At the r²SCAN level, GaVO4 (Cmcm) (on the lattice of AlVO4) shows a calculated bandgap energy of 3.6 eV.